First-principles data

crystal & system & theory & remark & molecular adsorption energy (negative if bound) [eV] \\
\hline
amorphous SiO$_2$ with 4.1 OH/nm² & MoO2Br2 adsorbed on a full inhibitor layer of acetic acid (bound by AcOH + OH* → C2H3O2* + H2O; 3.4 per nm²), less one molecule per cell,, cell footprint 1.45 nm² & HSE06-D3(BJ)//r2SCAN+rVV10 & not checked against measurements; one patch of a glass that a learned potential made; the slab has a lower form & -0.91 \\
amorphous Al$_2$O$_3$ with 7.2 OH/nm² & bis(ethylbenzene)molybdenum adsorbed on a full inhibitor layer of aniline (bound by aniline + OH* → C6H6N* + H2O; 4.5 per nm²), less one molecule per cell,, cell footprint 1.11 nm² & rev-vdW-DF2//r2SCAN+rVV10 & not checked against measurements; one patch of a glass that a learned potential made; the slab has a lower form & -0.78 \\
(0001)-oriented Ru with a (2×2) superstructure of hcp-bound O (one O per four surface Ru atoms) & tricarbonyl(trimethylenemethane)ruthenium adsorbed, cell footprint 1.01 nm² & r2SCAN+rVV10 & not checked against measurements & -3.38 \\
a-Si$_3$N$_4$ with 4.3 NH$_2$/nm² and 4.3 NH/nm² & MoOF4 adsorbed on a full inhibitor layer of acetic acid (bound by AcOH + NH2* → C2H3O2* + NH3; 4.3 per nm²), less one molecule per cell,, cell footprint 1.16 nm² & r2SCAN+rVV10 & not checked against measurements; one patch of a glass that a learned potential made; the slab has a lower form & -1.27 \\
bare W(110) slab & HfCl4 adsorbed on a full inhibitor layer of C6H6 (bound by C6H6 → C6H5* + ½ H2; 2.7 per nm²), less one molecule per cell,, cell footprint 1.48 nm² & rev-vdW-DF2//r2SCAN+rVV10 & not checked against measurements & -2.45 \\